DFT results

- zinc-blende BP (F-43m): LDA (VWN) hole effective mass (harmonic mean over directions) 0.281 m0
- cubic AlSb, +0.75% [111] uniaxial strain: GLLB-SC hole effective mass (harmonic mean over directions) 0.218 m0 [measured: unstrained AlSb (zincblende, F-43m): hole mass 0.4 m_e (300 K)]